{"formula": "Sc5Te6Se2(001) slab", "sg": "C2/m", "xc": "r2SCAN+rVV10", "specific surface energy [J m⁻²]": 0.14}
{"formula": "ReCuAg2O4Te", "sg": "P212121", "xc": "HSE06", "computed Eg [eV]": 2.42}
{"formula": "Mg2Ni2Ta2O9", "sg": "P-3c1", "case": "(10-11) surface", "xc": "r2SCAN+U", "specific surface energy [J m⁻²]": 1.31}
{"formula": "ScAlO3", "sg": "P63/mmc", "xc": "HSE06", "computed Eg [eV]": 5.93}
{"formula": "hafnium tin oxide (Hf10SnO21)", "sg": "P-1", "xc": "r2SCAN", "ΔEf [eV per atom]": -3.59}
{"formula": "intermetallic MgNb3Ru4", "sg": "I4/mmm", "xc": "r2SCAN", "average volume per atom [Å3/atom]": 15.4}
{"formula": "Ca3Cu4WO8", "sg": "C2/m", "xc": "HSE06", "ΔEf [eV per atom]": -1.90}
{"formula": "PtGeAs", "sg": "P213", "xc": "r2SCAN", "average volume per atom [Å3/atom]": 18.4}
{"formula": "silver copper oxide (AgCu3O4)", "sg": "Pmmm", "xc": "r2SCAN", "remark": "the magnetic order is undecided", "maximum local moment m_max [Bohr magnetons]": 0.47, "μ0M [T]": 0.00, "magnitude of the spin polarisation of the Fermi-level density of states [%]": 0.00, "energy gain of the FM state over the most stable alternative spin configuration [meV per magnetic atom]": -14}
{"formula": "Mo2NiPt3", "sg": "Pmmn", "xc": "r2SCAN", "average volume per atom [Å3/atom]": 14.4}
{"formula": "strontium molybdenum oxide (Sr3MoO6)", "sg": "R-3", "case": "point defect H(i)", "xc": "derived from the study of a defect (r2SCAN, against HSE06's band edges), and from the study of self-trapping (r2SCAN, with the carrier's self-interaction removed)", "energy change on substituting a proton for a hole [eV]": -1.48}
{"formula": "sodium niobium oxide (NaNbO3)", "sg": "P212121", "case": "point defect F(O)", "xc": "the study of a defect (r2SCAN, against HSE06's band edges)", "defect formation energy at mid-gap under the most favorable growth conditions [eV]": -1.58}
{"formula": "NiAs-type MgPo", "sg": "P63/mmc", "xc": "r2SCAN+rVV10", "crystallographic density Dx [g/cm3]": 6.80, "cohesive energy Ec [eV per atom]": 2.85, "expt.": "density 6.7 g/cm³ (NiAs type, calculated from lattice parameters)"}
{"formula": "intermetallic ZrBi3(001) slab", "sg": "I4/mcm", "xc": "r2SCAN+D4", "E_vac − EF [eV]": 4.25}
{"formula": "WN18", "sg": "P-3", "xc": "HSE06+D3", "average volume per atom [Å3/atom]": 15.1}
{"formula": "molybdenum oxide (MoO2)", "sg": "Pbcn", "xc": "r2SCAN+U", "maximum local moment m_max [Bohr magnetons]": 1.19, "μ0M [T]": 0.67, "magnitude of the spin polarisation of the Fermi-level density of states [%]": 100, "energy gain of the FM state over the most stable alternative spin configuration [meV per magnetic atom]": 7}
{"formula": "MgAl2SiP4", "sg": "I-42m", "xc": "HSE06", "computed smallest valence-to-conduction band separation at the same k-point [eV]": 2.18}
{"formula": "HfCuCsSe2S", "sg": "Cmcm", "xc": "r2SCAN", "total magnetic moment per atom [Bohr magnetons per atom]": 0.00}
{"formula": "cubic NbC", "case": "dilute Ga impurity", "xc": "r2SCAN", "Nb-site substitutional solution enthalpy of Ga [eV]": 2.50, "solution energy of Ga on the Nb site at saturation [eV]": 2.54, "relaxation volume of Ga on the Nb site [Å^3]": -1.1, "binding energy E_bind of the Ga–vacancy pair (Ga on the Nb sublattice) [eV]": 0.23}
{"formula": "Tl2Si4O9", "sg": "P63/m", "xc": "r2SCAN", "total magnetic moment per atom [Bohr magnetons per atom]": 0.00}
{"formula": "cubic ZrBaO3", "case": "spin polarization neglected", "xc": "r2SCAN", "crystallographic density Dx [g/cm3]": 6.17, "cohesive energy Ec [eV per atom]": 6.83, "expt.": "ZrBaO3 (cubic, Pm-3m): density 6.26 g/cm³ (theoretical (X-ray) density)"}
{"formula": "(HBr)(HI)", "sg": "Pmn21", "xc": "r2SCAN+rVV10", "ΔEf [eV per atom]": -0.12}
{"formula": "La2BiTaO7", "sg": "Cmcm", "case": "(011) surface, atoms: as cut, against: InP", "xc": "band alignment (HSE06, as a correction to r2SCAN+rVV10)", "HSE06 conduction band offset relative to InP [eV]": 0.62, "HSE06 valence band offset (hole barrier) from InP [eV]": 1.49, "minimum band offset relative to InP (HSE06) [eV]": 0.62}
{"formula": "potassium gallium oxide (KGaO2)", "sg": "I-42d", "xc": "HSE06", "computed smallest valence-to-conduction band separation at the same k-point [eV]": 4.84, "computed fundamental gap including spin–orbit effects [eV]": 4.84, "crystallographic density Dx [g/cm3]": 3.82, "decomposition energy ΔEd (compound minus competing phases) [meV per atom]": -131, "expt.": "KGaO2 (Pbca): density 3.78 g/cm³"}